Simulation summary

Ca7Ge3N2 (space group #12), temperature: 300 by Boltzmann equation in r2SCAN -> mean phonon Γ/ω (r2SCAN, 300 K) 2.6 %, fractional contribution of intermode tunnelling to κph at T = 300 K from the phonon Boltzmann equation in r2SCAN 23.16 %